| Crystal | Symmetry | Case | lab value | Functional | Result |
|---|---|---|---|---|---|
| Ga4TeSe3 | #156 | substitutional aluminum on the gallium site (site 2 of 4), 1 in every 16 substituted | - | HSE06@PBE | calculated width of the largest electronic gap close to E_F 1.108 eV; calculated highest occupied to lowest unoccupied eigenvalue gap 1.108 eV |
| α-PbF2 | - | (010) facet, 5.8-Å-thick slab | - | LAK | electron affinity χ 1.5 eV |
| Ga3AlAs4 | #8 | (010) facet, 4.0-Å-thick slab | Ga0.75Al0.25As (alloy, F-43m): band gap 1.81 eV (film, 300 K, direct, reflectivity) | DFT-PBE | calculated smallest direct gap 1.917 eV |
| CrO2 | - | (001) film, about 7 Å thick, with Se for the outermost O | - | r2SCAN+rVV10 | net spin moment 0.8 Bohr magnetons per atom |